Computed values

DFT-r2SCAN run on Ge on Hf's site near the interface of amorphous HfO2 on amorphous SiO2, 0.1 Å into the amorphous HfO2 from interface 2, at a site bonded to 7 O (remark: one site in one model; includes a wider rearrangement of the stack; not converged with the cell's size; the same calculation in HSE06 missed its lab check) finished: (0/-2) charge transition level above the VBM of amorphous HfO2 = 2.28 eV
HISS run on oxygen vacancy near the a-HfO2/a-Al2O3 interface, distance to interface 1 = 5.0 Å, in a-Al2O3, Al coordination number 3 (remark: one site in one model; a metastable level in HSE06; includes a wider rearrangement of the stack; a lower state of another sort isn't counted; not converged with the cell's size; an unsure charge correction; a lower structure may be missing; the same calculation in HSE06 missed its lab check) finished: (+2/+1) charge transition level above the VBM of amorphous HfO2 = 4.53 eV